Simulation summary

The reaction OH* + EtSH → SEt* + H2O (EtSH = ethanethiol) on methylated a-SiO2 slab modeling SiOCH, bearing 2.8 Si-CH3 groups and 1.4 OH groups per nm² (1.45 nm² cell, gas at 10 Pa) was studied in transition-state theory on HSE06-D3(BJ)//r2SCAN+rVV10 (remark: r2SCAN+rVV10 missed its lab check on sticking probabilities; one patch of a glass that a learned potential made; the slab may have a lower form; with estimated vibrations), where its Arrhenius parameter E_a for the rate constant from the adsorbed state at 250 °C equals 1.65 eV, its log10[k(250 °C)/s⁻¹] for the adsorbed precursor state reacting equals -4.4, its log10 of the reverse rate constant in s⁻¹ at 250 °C equals 3.2 and its log10 of the reactive uptake coefficient at 250 °C equals -14.7.